First-principles data

[r2SCAN] La2Fe3Ga14 [I4mm]: atomic volume = 18.1 Å³ per atom
[diffusion Monte Carlo on cohesion (with LDA's fixed nodes)] Li4AsN3 [Ibca]: DMC cohesive energy = 3.58 eV/atom
[r2SCAN] tetragonal iron gallium germanide Fe₈GaGe [P4/m]: net magnetic moment μ = 2.07 μ_B/atom
[r2SCAN] rhombohedral Zr₆MnRu₃Al₂O₂ [R3̄m]: bulk modulus B_0 = 171 GPa